tetragonal Ti2CoCu in No. 123 / DFT-PBEsol / mean atomic volume: 13.3 Å^3/atom
tetragonal CoIn3 in No. 136 / DFT-PBEsol / density of states within about 0.4 eV of the Fermi energy: 0.489 states/eV per atom